{"formula": "dried amorphous SiO2, with strained, exposed Si and 1.4 free OH per nm²", "case": "surface O atom (bonded to O and Si; 0.7 Å below the adsorbate-free surface's top heavy atom; one of 2 alike) beside reacted F2 (split into 2 × F (on Si)), coverage 0.69 per nm²", "xc": "r2SCAN on r2SCAN+rVV10 geometries", "remark": "one small patch, and a learned potential made the glass; the surface is metastable, as it has a lower form; other products may be lower; less sure, as electrons probably drifted into a level that the hole pulls down", "Bader charge of O (with the core hole, counting its charge) [e]": -0.44}